First-principles data

LDA gives the (010) face of Se₃Sn₂ (space group Pnma, no. 62) (t_film = 4.0 Å) an ionization potential (IP) of 5.91 eV. r2SCAN+SOC gives a neutral missing Pd atom (V_Pd) (site 3 of 3) in CuIn₂Pd₅ (space group Pbam, no. 55) (32-atom host supercell) an electronic density of states near the Fermi level (within about 0.4 eV) of 0.341 states/eV per atom. HSE06 gives Sr2AgO2Br (space group R-3m) a V/N of 23.3 Å3/atom. PBEsol predicts that substitutional Sb on the Cu site (Sb_Cu) in delafossite AlCuO₂ (space group R-3m, no. 166) (sublattice concentration 1/13) has a substitution energy of 1.10 eV. r2SCAN gives CN₃Ta₄ (space group P-6m2, no. 187) a V/N of 10.9 Å3/atom. MACE-MPA-0 (machine-learned potential) predicts that the (100) surface of Hf5In2 (space group C2/m) (12.6 Å film) has a surface energy σ of 1.69 J/m2. r2SCAN gives the (100) face of Bi₂Ti (space group Fddd, no. 70) (t_film = 8.6 Å) a surface energy σ of 0.70 J/m2. r2SCAN+SOC predicts that MoRh₄W (space group P-1, no. 2) has a calculated electronic band gap of 0.00 eV. HISS predicts that the neutral Cu interstitial (Cuᵢ) in BrCl₂INb (space group Immm, no. 71) (30-atom host supercell) has a calculated maximum gap around the Fermi energy of 1.028 eV, a calculated energy gap between occupied and unoccupied states of 0.973 eV, a total magnetization of the cell of 1 Bohr magnetons and a largest on-site spin moment of 0.343 Bohr magnetons. SCAN predicts that HfZr2Ga2 (space group P4/mbm) has an electronic density of states near the Fermi level (within about 0.4 eV) of 0.995 states/eV per atom. r2SCAN predicts that Bi₂S₂Se (space group Immm, no. 71) has an incompressibility of 42 GPa. MACE-MPA-0+D3(BJ) (machine-learned potential) gives the (101) face of Br₆Rb₂Te (space group I4/m, no. 87) (t_film = 12.4 Å) a surface energy σ of 0.15 J/m2.